Relaxed structures from a DFT study of the aqueous equilibrium [Fe(H2O)6]³⁺ + C9H6NO⁻ ⇌ [Fe(C9H6NO)(H2O)4]²⁺ + 2 H2O; ligand, in any protonation state: 8-hydroxyquinolinate

They can include metastable forms and fragments. Learned potentials proposed many of the starting structures.

A dissolved species (9 C, 1 Fe, 14 H, 1 N and 5 O atoms, charge +2, sextet), relaxed in B3LYP-D4 in a continuum of water:
30
pbc="F F F"
Fe 1.339 1.045 -0.477
O -0.522 1.7 -0.408
C -1.44 0.855 -0.044
C -2.808 1.169 0.056
C -3.727 0.186 0.458
C -3.322 -1.109 0.766
C -1.946 -1.471 0.679
C -1.431 -2.757 0.97
C -0.07 -2.99 0.85
C 0.779 -1.945 0.439
N 0.314 -0.729 0.161
C -1.014 -0.485 0.274
H -3.136 2.183 -0.184
H -4.785 0.448 0.53
H -4.049 -1.862 1.077
H -2.111 -3.552 1.287
H 0.357 -3.97 1.067
H 1.855 -2.097 0.335
O 3.217 0.065 -0.449
O 2.124 2.902 -1.103
O 1.771 1.669 1.509
O 1.222 0.546 -2.539
H 2.553 1.296 1.95
H 1.844 3.229 -1.975
H 0.4 0.125 -2.839
H 3.68 -0.097 -1.287
H 1.042 1.591 2.147
H 1.946 0.038 -2.942
H 2.025 3.65 -0.49
H 3.893 0.366 0.181

A dissolved species (9 C, 1 Fe, 16 H, 1 N and 6 O atoms, charge +2, sextet), relaxed in B3LYP-D4 in a continuum of water:
33
pbc="F F F"
Fe 0.495 0.868 1.868
O 0.428 -0.74 0.896
C 0.327 -1.256 -0.313
C 1.236 -2.208 -0.777
C 1.117 -2.78 -2.06
C 0.088 -2.42 -2.909
C -0.864 -1.456 -2.487
C -1.95 -1.043 -3.301
C -2.856 -0.102 -2.848
C -2.677 0.444 -1.569
N -1.662 0.06 -0.801
C -0.739 -0.871 -1.192
H 2.05 -2.506 -0.112
H 1.853 -3.522 -2.378
H -0.015 -2.864 -3.901
H -2.058 -1.484 -4.295
H -3.697 0.226 -3.458
H -3.344 1.198 -1.148
O -1.307 1.349 1.548
O 1.225 1.988 0.181
O 0.894 2.721 2.914
O 2.576 0.48 2.289
O 0.148 -0.002 3.765
H -1.566 0.535 0.14
H -1.561 2.276 1.669
H 2.008 1.601 -0.246
H 0.567 2.096 -0.527
H 1.548 3.305 2.495
H 1.174 2.63 3.84
H 3.025 -0.09 1.643
H 3.161 1.244 2.426
H 0.923 -0.095 4.345
H -0.545 0.416 4.304

A dissolved species (9 C, 1 Fe, 16 H, 1 N and 6 O atoms, charge +2, sextet), relaxed in B3LYP-D4 in a continuum of water:
33
pbc="F F F"
Fe -0.47 0.563 -2.071
O 0.443 -0.554 -0.863
C 0.9 -0.982 0.27
C 2.029 -1.827 0.3
C 2.559 -2.295 1.51
C 1.979 -1.938 2.719
C 0.834 -1.094 2.747
C 0.207 -0.709 3.959
C -0.906 0.107 3.923
C -1.389 0.534 2.669
N -0.821 0.19 1.521
C 0.275 -0.607 1.527
H 2.483 -2.103 -0.655
H 3.436 -2.944 1.495
H 2.388 -2.299 3.665
H 0.616 -1.066 4.907
H -1.414 0.423 4.835
H -2.271 1.179 2.603
O -1.692 -0.993 -2.868
O -1.406 1.844 -3.505
O 0.93 0.15 -3.624
O -1.917 1.061 -0.683
O 0.723 2.256 -1.506
H -1.89 -1.723 -2.259
H -2.546 -0.729 -3.249
H -2.376 1.801 -3.559
H -1.185 2.789 -3.47
H 0.901 0.739 -4.396
H 1.862 0.109 -3.353
H -2.132 2.004 -0.603
H -1.515 0.753 0.223
H 0.322 3.134 -1.618
H 1.045 2.229 -0.59

A dissolved species (9 C, 1 Fe, 14 H, 1 N and 5 O atoms, charge +2, sextet), relaxed in B3LYP-D4 in a continuum of water:
30
pbc="F F F"
Fe 0.098 -0.7 -1.521
O -1.514 0.242 -0.885
C -1.479 0.746 0.314
C -2.545 1.448 0.906
C -2.412 1.958 2.209
C -1.242 1.789 2.942
C -0.138 1.084 2.381
C 1.094 0.857 3.041
C 2.097 0.157 2.391
C 1.877 -0.318 1.084
N 0.726 -0.115 0.446
C -0.265 0.568 1.069
H -3.468 1.586 0.339
H -3.25 2.501 2.652
H -1.154 2.192 3.953
H 1.24 1.236 4.055
H 3.057 -0.034 2.872
H 2.648 -0.872 0.546
O -0.801 -1.128 -3.391
O 1.946 -1.637 -1.933
O -0.554 -2.606 -0.857
O 0.948 1.028 -2.408
H -0.963 -2.061 -3.609
H -0.4 -0.73 -4.182
H 1.977 -2.602 -2.042
H 2.518 -1.264 -2.624
H -1.485 -2.685 -0.592
H -0.36 -3.384 -1.404
H 1.425 0.937 -3.25
H 0.376 1.807 -2.503

A dissolved species (9 C, 1 Fe, 12 H, 1 N and 4 O atoms, charge +2, sextet), relaxed in B3LYP-D4 in a continuum of water:
27
pbc="F F F"
Fe -0.499 0.016 -1.83
O 1.394 0.357 -1.174
C 1.561 0.308 0.097
C 2.806 0.521 0.742
C 2.894 0.451 2.136
C 1.776 0.173 2.924
C 0.499 -0.049 2.323
C -0.685 -0.335 3.042
C -1.87 -0.532 2.349
C -1.874 -0.445 0.946
N -0.765 -0.177 0.253
C 0.399 0.018 0.916
H 3.682 0.739 0.128
H 3.86 0.618 2.618
H 1.862 0.122 4.011
H -0.654 -0.396 4.132
H -2.801 -0.754 2.871
H -2.79 -0.595 0.371
O -2.486 -0.352 -2.341
O -0.546 1.854 -2.754
O 0.147 -1.566 -2.976
H 1.093 -1.711 -3.145
H -1.116 2.019 -3.524
H -3.068 0.356 -2.663
H 0.264 2.376 -2.88
H -0.333 -1.85 -3.772
H -2.75 -1.166 -2.801

A dissolved species (9 C, 1 Fe, 14 H, 1 N and 5 O atoms, charge +2, sextet), relaxed in B3LYP-D4 in a continuum of water:
30
pbc="F F F"
Fe 0.399 -1.649 -0.333
O 0.058 -0.344 -1.768
C -0.262 0.865 -1.41
C -0.548 1.906 -2.311
C -0.881 3.183 -1.827
C -0.937 3.455 -0.465
C -0.654 2.43 0.485
C -0.679 2.602 1.89
C -0.382 1.529 2.714
C -0.061 0.283 2.142
N -0.034 0.101 0.825
C -0.32 1.141 0.004
H -0.506 1.704 -3.383
H -1.1 3.979 -2.542
H -1.197 4.452 -0.104
H -0.932 3.579 2.309
H -0.392 1.63 3.8
H 0.178 -0.581 2.766
O -1.634 -2.287 -0.259
O 0.708 -2.93 1.305
O 0.775 -3.137 -1.791
O 2.489 -1.241 -0.153
H -2.298 -1.599 -0.434
H -1.939 -2.753 0.537
H 1.603 -3.235 1.529
H 0.108 -3.673 1.481
H 1.228 -3.941 -1.482
H 1.259 -2.847 -2.583
H 3.09 -2.005 -0.142
H 2.86 -0.618 -0.798

A dissolved species (9 C, 1 Fe, 16 H, 1 N and 6 O atoms, charge +2, sextet), relaxed in B3LYP-D4 in a continuum of water:
33
pbc="F F F"
Fe -1.713 -1.203 -0.305
O 0.151 -1.274 -0.071
C 1.254 -0.553 -0.115
C 2.367 -0.968 -0.848
C 3.555 -0.21 -0.882
C 3.664 0.977 -0.183
C 2.562 1.445 0.579
C 2.603 2.651 1.326
C 1.507 3.066 2.058
C 0.349 2.277 2.045
N 0.305 1.145 1.349
C 1.358 0.68 0.61
H 2.295 -1.907 -1.401
H 4.399 -0.576 -1.471
H 4.582 1.568 -0.201
H 3.52 3.245 1.312
H 1.521 3.989 2.639
H -0.557 2.544 2.591
O -2.051 -0.181 1.252
O -2.187 -3.081 0.544
O -3.793 -1.185 -0.928
O -1.542 0.541 -1.556
O -1.515 -2.32 -2.135
H -0.689 -2.181 -2.626
H -2.902 0.279 1.319
H -4.408 -1.587 -0.292
H -2.042 -3.157 1.502
H -1.832 0.431 -2.477
H -1.754 -3.853 0.142
H -2.007 1.327 -1.223
H -0.608 0.611 1.36
H -2.234 -2.236 -2.784
H -4.158 -0.307 -1.129

A dissolved species (9 C, 1 Fe, 16 H, 1 N and 6 O atoms, charge +2, sextet), relaxed in B3LYP-D4 in a continuum of water:
33
pbc="F F F"
Fe 1.533 -1.399 0.552
O 0.367 -0.69 -0.744
C -0.481 0.136 -1.272
C -0.6 0.22 -2.674
C -1.49 1.119 -3.278
C -2.284 1.953 -2.505
C -2.211 1.904 -1.085
C -3.008 2.732 -0.256
C -2.902 2.632 1.116
C -1.995 1.697 1.655
N -1.235 0.912 0.903
C -1.316 0.993 -0.448
H 0.03 -0.436 -3.278
H -1.553 1.16 -4.368
H -2.978 2.657 -2.97
H -3.7 3.44 -0.72
H -3.501 3.252 1.784
H -1.888 1.587 2.739
O 0.318 -0.803 2.099
O 2.686 0.397 0.567
O 0.724 -3.36 0.454
O 2.966 -2.113 -0.861
O 2.871 -2.075 2.105
H -0.313 -0.092 1.676
H 0.749 -0.403 2.871
H 2.201 1.198 0.307
H 3.146 0.619 1.393
H -0.208 -3.435 0.189
H 0.826 -3.919 1.242
H 3.176 -3.061 -0.824
H 3.821 -1.65 -0.866
H 2.519 -2.759 2.699
H 3.73 -2.41 1.799

A dissolved species (9 C, 1 Fe, 14 H, 1 N and 5 O atoms, charge +2, sextet), relaxed in B3LYP-D4 in a continuum of water:
30
pbc="F F F"
Fe 1.345 1.001 -0.432
O -0.498 1.695 -0.355
C -1.431 0.864 0.008
C -2.791 1.206 0.122
C -3.728 0.236 0.517
C -3.349 -1.071 0.804
C -1.981 -1.461 0.702
C -1.491 -2.763 0.968
C -0.137 -3.023 0.833
C 0.731 -1.99 0.433
N 0.29 -0.76 0.179
C -1.032 -0.489 0.306
H -3.1 2.228 -0.103
H -4.78 0.52 0.6
H -4.089 -1.813 1.109
H -2.186 -3.548 1.278
H 0.27 -4.015 1.031
H 1.803 -2.164 0.317
O 3.262 0.137 -0.442
O 2.033 2.904 -1.049
O 1.763 1.534 1.591
O 1.246 0.328 -2.458
H 2.53 1.123 2.023
H 2.869 2.924 -1.545
H 1.952 0.616 -3.059
H 3.707 -0.059 -1.283
H 1.025 1.442 2.216
H 0.411 0.506 -2.923
H 1.407 3.447 -1.556
H 3.949 0.446 0.171

A dissolved species with 12 outer waters (9 C, 1 Fe, 38 H, 1 N and 17 O atoms, charge +2, sextet), relaxed in B3LYP-D4 in a continuum of water:
66
pbc="F F F"
Fe -0.036 -0.008 0.034
O -1.348 1.19 0.813
C -1.195 1.522 2.087
C -2.051 2.363 2.791
C -1.796 2.646 4.154
C -0.709 2.108 4.822
C 0.187 1.246 4.132
C 1.334 0.639 4.704
C 2.136 -0.181 3.931
C 1.802 -0.406 2.579
N 0.736 0.152 2.023
C -0.067 0.962 2.765
H -2.915 2.796 2.284
H -2.482 3.309 4.687
H -0.525 2.336 5.873
H 1.573 0.826 5.754
H 3.024 -0.66 4.346
H 2.414 -1.049 1.943
O -1.023 -0.395 -1.789
O 1.56 -1.197 -0.531
O -1.122 -1.722 0.68
O 1.029 1.588 -0.688
H -0.995 -1.368 -1.961
H -0.655 0.057 -2.602
H 1.493 -2.188 -0.413
H 1.817 -1.049 -1.478
H -2.065 -1.47 0.917
H -1.204 -2.365 -0.067
H 1.957 1.483 -1.038
H 0.546 2.219 -1.296
O 0.039 0.9 -3.842
H -0.098 1.807 -3.46
H -0.417 0.883 -4.696
O -2.711 2.762 -0.984
H -2.245 2.295 -0.252
H -3.268 2.048 -1.353
O 0.323 -3.502 2.284
H -0.28 -4.169 2.647
H -0.261 -2.825 1.877
O 2.218 -0.617 -3.099
H 1.473 -0.106 -3.496
H 2.486 -1.275 -3.756
O -3.627 -0.973 1.111
H -3.809 -0.592 0.218
H -4.248 -1.711 1.208
O -0.384 3.09 -2.365
H -1.284 3.052 -1.948
H -0.17 4.04 -2.526
O -0.922 -3.121 -1.651
H -0.102 -3.56 -1.318
H -1.51 -3.82 -1.973
O -3.748 0.14 -1.418
H -4.299 -0.28 -2.096
H -2.819 -0.09 -1.65
O 1.299 -3.831 -0.272
H 1.029 -3.915 0.673
H 2.097 -4.397 -0.407
O 0.23 5.735 -2.797
H 0.34 5.958 -3.735
H 1.07 5.992 -2.386
O 3.494 1.358 -1.713
H 3.259 0.601 -2.296
H 4.128 1 -1.072
O 3.522 -5.396 -0.659
H 3.451 -5.991 -1.422
H 4.322 -4.875 -0.831

A dissolved species with 12 outer waters (9 C, 1 Fe, 40 H, 1 N and 18 O atoms, charge +2, sextet), relaxed in B3LYP-D4 in a continuum of water:
69
pbc="F F F"
Fe -0.263 -0.046 1.152
O -0.391 -1.819 0.353
C -0.529 -2.263 -0.89
C 0.35 -3.199 -1.436
C 0.204 -3.683 -2.753
C -0.828 -3.254 -3.563
C -1.761 -2.314 -3.057
C -2.856 -1.838 -3.823
C -3.755 -0.933 -3.291
C -3.554 -0.484 -1.978
N -2.53 -0.925 -1.257
C -1.611 -1.823 -1.724
H 1.173 -3.556 -0.819
H 0.926 -4.412 -3.127
H -0.949 -3.625 -4.582
H -2.978 -2.205 -4.845
H -4.603 -0.559 -3.864
H -4.209 0.241 -1.492
O -2.13 0.425 1.002
O 0.211 0.67 -0.709
O 0.13 1.807 2.083
O 1.861 -0.167 1.516
O -0.625 -0.928 3.036
H -2.407 -0.489 -0.295
H -2.305 1.344 0.702
H 1.042 0.353 -1.157
H -0.022 1.592 -1.008
H 0.956 2.282 1.827
H -0.565 2.448 2.369
H 2.372 -0.842 0.986
H 2.287 0.708 1.349
H 0.179 -1.097 3.588
H -1.28 -0.417 3.559
O 1.373 -3.473 1.852
H 1.554 -2.993 2.682
H 0.683 -2.934 1.408
O -2.781 0.748 3.59
H -2.738 0.581 2.609
H -3.652 0.441 3.882
O 1.833 -1.478 3.937
H 2.291 -1.195 4.742
H 2.117 -0.871 3.219
O -2.587 3.149 0.326
H -3.475 3.46 0.095
H -2.446 3.4 1.268
O 5.809 -2.161 1
H 6.209 -1.276 0.998
H 5.926 -2.475 1.911
O 3.17 -2.092 0.22
H 4.109 -2.132 0.52
H 2.672 -2.761 0.746
O 2.127 3.569 -1.261
H 2.331 4.515 -1.318
H 1.15 3.503 -1.379
O 2.377 -0.392 -1.854
H 2.686 -1.052 -1.192
H 3.116 0.228 -1.951
O 2.572 2.44 1.151
H 3.263 2.916 1.633
H 2.478 2.888 0.268
O -1.962 3.284 2.981
H -1.872 3.957 3.672
H -2.38 2.493 3.399
O -0.563 3.072 -1.518
H -0.986 2.813 -2.372
H -1.298 3.219 -0.877
O -1.699 2.161 -3.854
H -1.844 1.205 -3.768
H -1.106 2.249 -4.617
